Computed values

Calculations on the Zn–vacancy pair in diamond cubic elemental silicon [Fd-3m] (charge -1, spin 1/2, about Cs symmetry, nucleus: Si with 3 Si at 2.36 to 2.40 Å and 1 Zn at 2.72 Å, 4.13 Å from the atom with the most spin, mean of 2 alike) with r2SCAN on HSE06 geometries (remark: rough, as it's sensitive to the k-mesh; the isotropic part lacks core polarization) yield an isotropic hyperfine interaction with the ²⁹Si nucleus of -60.3 MHz and a ²⁹Si dipolar hyperfine coupling T (A∥ = a_iso + 2T) of -4.85 MHz.